DFT results

| crystal | case | method | remark | ΔE_uptake of the ligand [eV] |
|---|---|---|---|---|
| GaF3(01-12) surface at a six-coordinate site | reaction GaBr* + F* + HBr(g) → GaBr2* + HF(g) at a top Ga atom (originally bonded to 6 F), A = 2.01 nm² per surface cell | rev-vdW-DF2//r²SCAN+rVV10 | not checked against measurements; a state may be metastable | -0.04 |